Simulation summary

| compound | case | method | remark | result |
|---|---|---|---|---|
| oxidative attack of peracetic acid on the Ge–Sn bond of GeH2(OH)–SnH3 (a cluster mimicking GeSn) in aqueous medium | extra explicit H2O: 3, etchant: 1 mol/L, mechanism: one-step oxidation | r2SCAN-D4/SMD//B3LYP-D4 | this method missed its lab check | Gibbs energy change ΔG for forming the prereaction complex from the separated reactants at 25 °C 15.3 kJ mol⁻¹; Gibbs energy at 25 °C of the activated complex (forming Ge···O and Sn···O, breaking Ge···Sn and O···O) minus that of the isolated reactants 64.3 kJ mol⁻¹; G(product complex) − G(separated reactants) at 25 °C -360.4 kJ mol⁻¹ |
| reaction of H3PO4 with the arsenic-doped oxide model cluster Si(OH)3-OAs(OH)2 in water that breaks the Si–O bond | extra explicit waters: 3, etchant: 1 M, mechanism: associative | r2SCAN-D4/SMD//B3LYP-D4 | this method missed its lab check | Gibbs energy change ΔG for forming the prereaction complex from the separated reactants at 25 °C 2.3 kJ mol⁻¹; G(TS1) − G(separated reactants) for Si–O formation at 25 °C 52.5 kJ mol⁻¹; G_rel of the 1st intermediate (adduct, T = 25 °C, referenced to separated reactants) 42.1 kJ mol⁻¹; free energy of intermediate 2 (an adduct) with respect to the isolated reactants at 25 °C 50.3 kJ mol⁻¹; Gibbs energy ΔG of the Si–O bond-breaking transition state TS3 at 25 °C referenced to infinitely separated reactants 57.5 kJ mol⁻¹; G(product complex) − G(separated reactants) at 25 °C 1.7 kJ mol⁻¹ |
| Si(OH)3-NH2 + H2O reaction in aqueous solution (Si–N cleavage, silicon nitride cluster model) | microsolvated by 3 additional waters, in pure water, associative channel | DLPNO-CCSD(T)/CBS//B3LYP-D4 plus ωB97M-V/SMD solvation | this method missed its lab check | Gibbs energy change ΔG for forming the prereaction complex from the separated reactants at 25 °C 10.7 kJ mol⁻¹; ΔG_TS1 vs. isolated reactants (Si–O bond making plus 2 H transfers, T = 25 °C) 62.3 kJ mol⁻¹; Gibbs free energy of the intermediate (adduct) relative to the separated reactants at 25 °C -7.6 kJ mol⁻¹; relative free energy of TS2 at 25 °C (Si-N cleavage, separated reactants taken as zero) 7.2 kJ mol⁻¹; G(product complex) − G(separated reactants) at 25 °C -38.2 kJ mol⁻¹ |
| the aqueous cleavage of the Si-O bond of Si(OH)3-OB(OH)2 (a cluster model of borosilicate glass) by F⁻ | 3 further explicit waters, etchant at 1 mol/L, associative path | ωB97M-V/C-PCM//B3LYP-D4 | this method missed its lab check | Gibbs energy change ΔG for forming the prereaction complex from the separated reactants at 25 °C -1.5 kJ mol⁻¹; G(TS1) − G(separated reactants) for Si–F formation at 25 °C 25.5 kJ mol⁻¹; Gibbs free energy of the intermediate (adduct) relative to the separated reactants at 25 °C -1.1 kJ mol⁻¹; relative free energy of TS2 at 25 °C (Si-O cleavage, separated reactants taken as zero) 39.7 kJ mol⁻¹; G(product complex) − G(separated reactants) at 25 °C 9.5 kJ mol⁻¹ |
| splitting of the silicon–fluorine bond of SiH2(SiH3)–F (a cluster mimicking silicon etched with a halogen) by solvent water with assistance from HF | extra explicit waters: 3, etchant: 1 M, mechanism: associative | ωB97M-V/SMD//B3LYP-D4 | this method missed its lab check | Gibbs energy change ΔG for forming the prereaction complex from the separated reactants at 25 °C 27.2 kJ mol⁻¹; Gibbs free energy of the intermediate (adduct) relative to the separated reactants at 25 °C 29.8 kJ mol⁻¹; Gibbs free energy ΔG at 25 °C of the second transition state, involving cleavage of the Si–F bond and 2 hydrogen transfers, referenced to infinitely separated reactants 59.1 kJ mol⁻¹; G(product complex) − G(separated reactants) at 25 °C 44.5 kJ mol⁻¹ |
| aqueous-phase H3O⁺-mediated hydrolysis of the Si–N linkage in hydrogen-rich nitride or polysilazane modeled as the SiH3-NHSiH3 cluster | extra explicit waters: 3, etchant: 1 M, mechanism: associative | ωB97M-V/SMD//B3LYP-D4 | this method missed its lab check | Gibbs energy change ΔG for forming the prereaction complex from the separated reactants at 25 °C 32.7 kJ mol⁻¹; Gibbs free energy of the intermediate (adduct) relative to the separated reactants at 25 °C 12.5 kJ mol⁻¹; G(product complex) − G(separated reactants) at 25 °C -24.2 kJ mol⁻¹ |
| the aqueous cleavage of the Ta-N bond of TaO(OH)2-NHTaO(OH)2 (a cluster model of the oxidised surface of a nitride of Ta) by HF | 3 further explicit waters, etchant at 1 mol/L, a path on which the metal first binds the new group | ωB97M-V/SMD//B3LYP-D4 | this method missed its lab check; includes the metal's uptake of water; the metal may hold too few waters; forms with a further bridge, which can be much lower, were left out | Gibbs energy change ΔG for forming the prereaction complex from the separated reactants at 25 °C -91.7 kJ mol⁻¹; relative Gibbs energy of TS1 (Ta-F bond forming and H transfer, 25 °C, separated reactants taken as zero) 24.7 kJ mol⁻¹; ΔG of the intermediate vs. separated reactants (bond intact, new ligand other than H2O on the metal, 25 °C) -83.4 kJ mol⁻¹; relative free energy of TS2 at 25 °C (Ta-N cleavage, separated reactants taken as zero) 54.8 kJ mol⁻¹; G(product complex) − G(separated reactants) at 25 °C -187.3 kJ mol⁻¹ |
| breaking of the Sn-O bond in a cluster model of SnO2, Sn(OH)3-OSn(OH)3, on reaction with HF in the aqueous phase | no further explicit waters, etchant at 1 mol/L, a path on which the metal first binds the new group | PBE0-D3(BJ)/SMD//B3LYP-D4 | this method missed its lab check; includes the metal's uptake of water; the metal may hold too few waters; forms with a further bridge, which can be much lower, were left out | Gibbs energy change ΔG for forming the prereaction complex from the separated reactants at 25 °C -5.3 kJ mol⁻¹; Gibbs energy change at 25 °C from the separated reactants to the first intermediate (bond uncleaved, metal bearing a new group other than water) -48.5 kJ mol⁻¹; Gibbs free energy of the second transition state (H transfer) relative to the separated reactants at 25 °C 11.3 kJ mol⁻¹; relative Gibbs energy ΔG of INT2 (bond uncleaved, incoming non-water group bound to the metal, 25 °C, separated reactants as zero) -44.1 kJ mol⁻¹; Gibbs energy ΔG of the Sn–O bond-breaking transition state TS3 at 25 °C referenced to infinitely separated reactants -3.6 kJ mol⁻¹; G(product complex) − G(separated reactants) at 25 °C -11.2 kJ mol⁻¹ |